Simulation summary

Q: What does PBEsol give for BaTiO3 [Amm2] (+3% shear strain between [010] and [100]) (remark: doubtful)?
A: The direction-averaged hole mass m$_{h}$ (harmonic mean) is 1.205 m₀.

Q: What does MS-PBEl give for Ga$_{2}$Se$_{2}$Te [I4$_{1}$md] (+1% biaxial strain parallel to (100))?
A: The direction-averaged hole mass m$_{h}$ (harmonic mean) is 0.558 m₀, the elastic strain energy is 1.144 meV per atom and the direction-averaged in-plane stress σ$_{ip}$ (positive for tension) is 0.539 GPa.

Q: What does OFR2 give for Cd$_{2}$SnO$_{4}$ [C2/m] (remark: doubtful)?
A: The direction-averaged hole mass m$_{h}$ (harmonic mean) is 1.513 m₀.

Task: estimate the EV93 result for CaSiH$_{6}$ [R$\bar{3}$].
Answer: direction-averaged hole mass m$_{h}$ (harmonic mean) 0.915 m₀

Task: estimate the PBEsol+D3(BJ) result for CsHg$_{2}$AlTe$_{4}$ [I222] (remark: doubtful: it relaxed to a cell whose proportions differ from the given one's by over 8%).
Answer: direction-averaged hole mass m$_{h}$ (harmonic mean) 0.449 m₀

Task: estimate the r2SCAN+D3(BJ) result for CuCN [R3m].
Answer: direction-averaged hole mass m$_{h}$ (harmonic mean) 2.173 m₀, stiffness matrix element C11 19.21 GPa, stiffness matrix element C12 8.47 GPa, stiffness matrix element C13 14.87 GPa and stiffness matrix element C33 648.5 GPa

Q: What does GLLB-SC give for RbIBr$_{2}$ [R$\bar{3}$m] (under uniaxial strain of +2.4% in the [0001] direction, other dimensions fixed) (remark: doubtful)?
A: The direction-averaged hole mass m$_{h}$ (harmonic mean) is 2.693 m₀.

Q: What does r2SCAN give for SrPb$_{2}$SnTe$_{3}$S [Pm] (uniaxial [100] strain of -2%)?
A: The direction-averaged hole mass m$_{h}$ (harmonic mean) is 0.148 m₀, the elastic strain energy is 1.440 meV per atom and the longitudinal stress in uniaxial tension (+) or compression (−) is -0.668 GPa.

Task: estimate the MS2 result for NaLiB$_{2}$C$_{2}$ [P$\bar{6}$m2].
Answer: direction-averaged hole mass m$_{h}$ (harmonic mean) 1.345 m₀

Q: What does r2SCAN give for Cd$_{5}$HgS$_{3}$Te$_{3}$ [Cm] (+0.8% biaxial strain parallel to (001))?
A: The direction-averaged hole mass m$_{h}$ (harmonic mean) is 0.250 m₀, the elastic strain energy is 0.607 meV per atom and the direction-averaged in-plane stress σ$_{ip}$ (positive for tension) is 0.483 GPa.

Q: What does AM05 give for wurtzite ZnTe [P63mc] (+3% biaxial strain in the (11-20) plane)?
A: The direction-averaged hole mass m$_{h}$ (harmonic mean) is 0.186 m₀.
In the lab, unstrained ZnTe (phase not stated) shows a hole mass of 0.6 m_e (directional geometric average mass).

Q: What does rVV10 give for Kr [Fm$\bar{3}$m] (remark: doubtful)?
A: The direction-averaged hole mass m$_{h}$ (harmonic mean) is 1.591 m₀.

Q: What does PBEsol+D3(BJ) give for AlGaS$_{2}$Se [Cmc2$_{1}$]?
A: The direction-averaged hole mass m$_{h}$ (harmonic mean) is 0.889 m₀.

Task: estimate the TASK result for In$_{2}$Al$_{4}$As$_{5}$Sb [P3m1].
Answer: direction-averaged hole mass m$_{h}$ (harmonic mean) 0.305 m₀

Task: estimate the PBEsol result for SnO2 [I4/m] (on the lattice of PbO2).
Answer: direction-averaged hole mass m$_{h}$ (harmonic mean) 5.023 m₀

Q: What does r2SCAN+D3(BJ) give for C$_{12}$H$_{12}$N$_{2}$Te$_{2}$ [P$\bar{1}$] (uniaxial [001] strain of +2.4%)?
A: The direction-averaged hole mass m$_{h}$ (harmonic mean) is 1.320 m₀.

Q: What does LDA give for LiVSe$_{2}$ [R3m]?
A: The direction-averaged hole mass m$_{h}$ (harmonic mean) is 1.245 m₀.

Task: estimate the PBEsol result for cubic perovskite PbZrO$_{3}$ (remark: doubtful: two programs disagree under PBEsol).
Answer: direction-averaged hole mass m$_{h}$ (harmonic mean) 1.563 m₀

Q: What does r2SCAN give for Na$_{3}$PTe$_{4}$ [Pmn2$_{1}$]?
A: The direction-averaged hole mass m$_{h}$ (harmonic mean) is 0.697 m₀.

Task: estimate the PBEsol result for KIrS$_{2}$ [P6$_{3}$/mmc].
Answer: direction-averaged hole mass m$_{h}$ (harmonic mean) 0.920 m₀, polycrystalline shear modulus in the Voigt-Reuss-Hill approximation 40.94 GPa, VRH Young's modulus 104.2 GPa, stiffness matrix element C11 174.3 GPa and stiffness matrix element C12 65.16 GPa

Q: What does mTASK give for C$_{24}$H$_{20}$ClNO$_{2}$Te$_{2}$ [P$\bar{1}$] (remark: doubtful)?
A: The direction-averaged hole mass m$_{h}$ (harmonic mean) is 4.866 m₀.

Task: estimate the r2SCAN-L result for LiSn$_{2}$Cl$_{5}$ [P1] (remark: doubtful).
Answer: direction-averaged hole mass m$_{h}$ (harmonic mean) 1.165 m₀

Task: estimate the LAK result for C$_{4}$H$_{6}$O$_{2}$ [Fdd2] (remark: doubtful).
Answer: direction-averaged hole mass m$_{h}$ (harmonic mean) 4.754 m₀

Q: What does HSEsol give for LaCr$_{2}$AlO$_{6}$ [R3] (remark: not the ground state; doubtful)?
A: The direction-averaged hole mass m$_{h}$ (harmonic mean) is 2.792 m₀.